Simulation summary

When EtSH adsorbed on bare bixbyite Y2O3(111) (coverage 0.52 per nm², reacted: split into C2H5S (on Y) and H (on O), 1 S-H bond opened) is calculated with r2SCAN+rVV10 (remark: not checked against measurements; other products may be lower), the E$_{ads}$ for reactive adsorption from the gas phase (negative if exothermic) is -2.73 eV.
We ran harmonic transition-state theory on r2SCAN+rVV10//rev-vdW-DF2 on the reaction Mo(N(CH3)2)4* → Mo(N(CH3)2)3* + N(CH3)2* on Mo(110) precovered with 11.4 H per nm² (1.75 nm² of surface per periodic cell) (remark: the same calculation in rev-vdW-DF2 missed its lab check on clean surfaces' barriers; may be too fast, as any rise to the separated fragments isn't counted) and found that its log₁₀ of the forward rate constant k$_{f}$ (s⁻¹) at 200 °C is 10.4, its log₁₀ of the forward rate constant k$_{f}$ (s⁻¹) at 300 °C is 10.7, its log₁₀ of the forward rate constant k$_{f}$ (s⁻¹) at 400 °C is 10.9 and its log10 of the unblocked reaction probability per gas-surface encounter at 300 °C (no blocking by the layer) is 0.0.
When polar orthorhombic (Pca21) Hf0.5Zr0.5O2 with Ca on 6.25% of the cation sites and compensating vacancies on 3.12% of the O sites (stress-free, one quasi-random Hf15Zr15Ca2O62 cell, uniform polarization reversal with oxygen crossing the cation planes, through Pbcm) is calculated with HSE06 on r2SCAN+rVV10 geometries (remark: not checked against measurements), the energy barrier for polarization reversal is 166.7 meV per formula unit.
When the gas-phase insertion MoH2Cp2 + SiH2 → MoH(SiH3)Cp2 is calculated with transition-state theory with Eckart tunneling on ωB97M-V//ωB97X-D3(BJ) (remark: this method missed its lab check on rates; in ωB97M-V at 300 °C it's limited by collisions, so only an upper bound; overstated, as the saddle lies below the reactants; may be far slower at low pressure), the log10 k$_{HPL}$ at 100 °C (k in cm³/molecule/s) is -9.4, the log10 k$_{HPL}$ at 200 °C (k in cm³/molecule/s) is -9.3, the log10 k$_{HPL}$ at 300 °C (k in cm³/molecule/s) is -9.4 and the log10 k$_{HPL}$ at 400 °C (k in cm³/molecule/s) is -9.6.
When an isolated neutral Co–Ta atom pair (best candidate found for the electronic ground state) is calculated with scalar-relativistic r2SCAN, the energy of the second-lowest electron configuration found relative to the lowest at r = 1.6 Å is 0.20 eV, the energy of the second-lowest electron configuration found relative to the lowest at r = 1.8 Å is 0.24 eV and the energy of the second-lowest electron configuration found relative to the lowest at r = 2 Å is 0.24 eV.
We ran scalar-relativistic LDA on an isolated neutral O–P atom pair (ΔE = E$_{pair}$ − ΣE_atom, lowest electronic state identified) (remark: not checked against measurements) and found that its pair potential V(r) at r = 0.1 Å is 9034.8 eV, its pair potential V(r) at r = 0.125 Å is 6344.9 eV, its pair potential V(r) at r = 0.15 Å is 4692.7 eV, its pair potential V(r) at r = 0.2 Å is 2823.5 eV, its pair potential V(r) at r = 0.25 Å is 1808.5 eV and its pair potential V(r) at r = 0.3 Å is 1199.4 eV.
We ran HSE06 on the hydrogen-magnesium pair (H$_{i}$–Mg$_{Al}$) in α-alumina (charge -1, spin 1/2, about C3 symmetry, nucleus: Al with 6 O at 1.88 to 1.97 Å and 1 H at 1.91 Å, 1.91 Å from the atom with the most spin) (remark: this charge is never the stable one; the isotropic part lacks core polarization) and found that its ²⁷Al Fermi contact coupling A$_{iso}$ is -29.1 MHz and its ²⁷Al anisotropic hyperfine constant b (A∥ = a + 2b) is 3.19 MHz.
We ran PBEsol on rutile TiO2 ((100) film at 0% biaxial strain, space group I212121, the ideal rutile cell's axes) (remark: the same calculation in PBEsol on the r2SCAN+rVV10 structure missed its lab check; its symmetry isn't settled) and found that its ion-clamped dielectric constant in the a direction is 7.29, its b-axis optical permittivity is 7.29 and its ε$_{∞}$ along c is 8.80.
We ran HSE06 on a molybdenum-for-silicon substitution (Mo$_{Si}$) in 3C-silicon carbide [No. 216] (ground-state configuration in each charge state) (remark: not checked against measurements) and found that its trace of the relaxation volume tensor for q = +2, E$_{F}$ at the VBM is 4.8 Å^3, its V$_{rel}$ (q = +2, E$_{F}$ = CBM) is 4.0 Å^3, its formation energy shift per percent of tensile biaxial (001) strain, q = +2, at E$_{F}$ = E$_{V}$ is -93 meV/% and its dE_f/dε (uniaxial stress ∥ [110], tensile ε > 0, q = +2, E$_{F}$ = E$_{VBM}$) is -49 meV/%.
We ran r2SCAN on substitutional Si on Al sites at the NiAl(110)/TaN(0001) interface (WC-type TaN, Ta-terminated) (most stable solute position, Γ = 1/1.51 atoms/nm², 13:20 interface supercell, twisted by 16.1°, TaN lattice strained 1.5% and -0.6%) (remark: an idealized interface, with no sites tried inside the TaN) and found that its d$_{min}$(Si-Ni) at the Si solute is 2.25 Å, its d$_{min}$(Si-Ta) at the Si solute is 2.57 Å, its d$_{min}$(Si-Al) at the Si solute is 2.67 Å, its atoms-in-molecules (AIM) charge of the Si solute atom is 0.01 e and its Voronoi volume of the Si solute is 10.8 Å^3.
We ran r2SCAN-D4//ωB97X-D3(BJ) on an intermediate of the gas-phase ligand exchange ZnCl2 + AlI3 → ZnClI + AlClI2 (singlet, with both the old and the new bonds) (remark: not checked against measurements) and found that its relative enthalpy at 298 K (vs. separated reactants) is -123.9 kJ/mol.
When the electron-impact fragmentation of SiFBr$_{2}$ gas into the cation SiFBr⁺ and the atomic anion Br⁻ is calculated with ωB97M-V//ωB97X-D3(BJ) (remark: not checked against measurements), the thermochemical threshold at 0 K is 8.52 eV.
We ran PBEsol ΔSCF on r2SCAN geometries on the hydrogen-vacancy pair (H$_{i}$–Va$_{O}$) in α-quartz silica (charge +1, atom: O with 3 Si at 1.77 to 1.82 Å, 1.8 Å from the defect) (remark: such values missed their lab check) and found that its O 1s core-level binding energy shift from the defect-free crystal is 2.90 eV.
When BuNH2 adsorbed on bare Co(0001) (coverage 1.19 per nm², intact) is calculated with r2SCAN+rVV10, the shortest bond from adsorbate N to surface Co is 2.10 Å, the largest change in C-N bond length on adsorption is 0.023 Å and the largest Δr(C–C) upon adsorption is -0.012 Å.
We ran LAK on r2SCAN geometries on an In atom (bonded to 5 O; 3.75 Å from the defect) at an O vacancy holding one H (charge -1; as H on metal; the missing O was bonded to 2 Ga and 1 Zn; nearest metals Ga at 1.7 Å, Ga at 1.8 Å, Zn at 3.1 Å, Zn at 3.3 Å and In at 3.4 Å) in low-density a-InGaZnO$_{4}$ (ρ = 5.24 g/cm³) (remark: such values missed their lab check, which had only other elements; a learned potential made the glass; metals trap two of the electrons, and in HSE06 such forms are almost never as stable as charge +1) and found that its ¹¹⁵In quadrupolar coupling constant C_Q is 90 MHz.
When the gas-phase reaction GaH2(tBu) → GaH + isobutane is calculated with r2SCAN-D4//ωB97M-V (remark: not checked against measurements), the enthalpy of activation at 298 K (one step) is 195.5 kJ/mol.
We ran r2SCAN+rVV10 on 1,2,4-triazole adsorbed on bare Ru(0001) (non-dissociative adsorption, θ = 0.99 nm⁻²) (remark: this method missed its lab check) and found that its adsorption energy, defined as E(adsorbate/surface) − E(surface) − E(free adsorbate) is -1.61 eV.
When polar orthorhombic (Pca21) ZrO2 with Be on 3.12% of the cation sites and compensating vacancies on 1.56% of the O sites (stress-free, one quasi-random Zr31BeO63 cell, lowest unconstrained path found for polarization reversal in 32 formula units) is calculated with r2SCAN+rVV10 (remark: not checked against measurements), the energy barrier for polarization reversal is 20.8 meV per formula unit.
When the reaction AsO$_{2}$I(g) → AsO$_{2}$(g) + I(g) is calculated with PBE0-D3(BJ)//ωB97X-D3(BJ) (remark: not checked against measurements), the BDE(0 K) is 1.60 eV.
When HF adsorbed on single-layer WSe$_{2}$ without a substrate (non-dissociative adsorption, θ = 0.66 nm⁻²) is calculated with rev-vdW-DF2//r2SCAN+rVV10 (remark: not checked against measurements), the adsorption energy, defined as E(adsorbate/surface) − E(surface) − E(free adsorbate) is -0.14 eV.
When an adlayer of MoCp on Si-terminated tetragonal MoSi2(112) (1.65 nm² of surface per periodic cell) is calculated with rev-vdW-DF2 (remark: not checked against measurements; a forced packing, past saturation), the adlayer formation energy per adsorbate at 4.2/nm², with bulk Mo, gaseous CH$_{4}$ and gaseous H$_{2}$ as reference states is 4.38 eV and the adlayer formation energy per adsorbate at 4.8/nm², with bulk Mo, gaseous CH$_{4}$ and gaseous H$_{2}$ as reference states is 4.95 eV.
We ran r2SCAN-D4//ωB97X-D3(BJ) on the SiCl$_{3}$⁺ + F + 2e⁻ channel in electron ionization of gaseous SiFCl$_{3}$ (remark: not checked against measurements) and found that its thermochemical threshold at 0 K is 14.41 eV.
We ran transition-state theory on HSE06-D3(BJ)//r2SCAN+rVV10 on tetrakis(dimethylamido)hafnium adsorbed on a full inhibitor layer of butyltrihydroxysilane (bound by Si(nBu)(OH)3 + NH2* → SiC4H11O3* + NH3; 3.4 per nm²) on amorphous Si$_{3}$N$_{4}$ with surface densities of 4.3 NH$_{2}$ and 4.3 NH per nm² (1.16 nm² slab cell, gas phase at 10 Pa) (remark: not checked against measurements; one patch of a glass that a learned potential made; the slab has a lower form; with estimated vibrations) and found that its lg θ$_{eq}$ for molecular adsorption at 250 °C, with no reactions considered is -8.6.
We ran harmonic transition-state theory on RPBE//rev-vdW-DF2 on the reaction Ir(hfac)(CO)2* + O* → Ir(hfac)(CO)* + CO2* on Ir(111) (hfac: hexafluoroacetylacetonate) and found that its log10(k$_{f}$/s⁻¹) at 200 °C, per site at unit coverages is -3.6, its log10(k$_{f}$/s⁻¹) at 300 °C, per site at unit coverages is -0.7, its log10(k$_{f}$/s⁻¹) at 400 °C, per site at unit coverages is 1.3 and its base-10 logarithm of the per-site reverse rate constant in s⁻¹ at 300 °C and unit coverages is -3.3.